Computed values

Crystal	System	Functional	Remark	IR intensity per cell from the dynamic dipole normal to the surface [km/mol]
alpha-cristobalite SiO2 (101) surface carrying 4.9 × 10¹⁴ single silanols/cm²	band of the symmetric Al-O stretch of OH bonded to Al (mixed with the Al-O stretch of O bonded to Al and Si; bend of OH bonded to Al; one mode per cell) at the reacting site before the step Al-O-H* + Hf(NMe2)4 → Al-O-Hf(NMe2)3* + HNMe2 (earlier: AlMe3 monomer binds at O-H and loses Me as CH4, then H2O replaces the grafted group's Me with OH, releasing CH4 (twice)), simulation cell of 1.6 nm²	PBEsol	not checked against measurements; less sure, as it couples to atoms that were held	30